DFT results

According to DFT-LDA, half-Heusler MgCuSb has a lowest optical phonon at the zone centre (negative if imaginary) of 171.0 cm⁻¹.